Calculated properties

Compound; System; Functional; Remark; Core-level As 3d5/2 binding energy (from the vacuum level of the adsorbate-free surface, calibrated to one measured line) [eV]
bare In0.5Ga0.5As(110) surface; "surface As atom (bonded to 2 Ga and In, and to Cl of the adsorbate; 0.6 Å below the adsorbate-free surface's top heavy atom) beside reacted Cl2 (split into Cl (on In) and Cl (on As)), coverage 0.69 per nm²"; PBEsol ΔSCF on r²SCAN+rVV10 geometries; "its lab check passed, but had no case like this; the alloy is an ordered stand-in; its calibration, in a metal, may not carry over; other products may be lower"; 46.64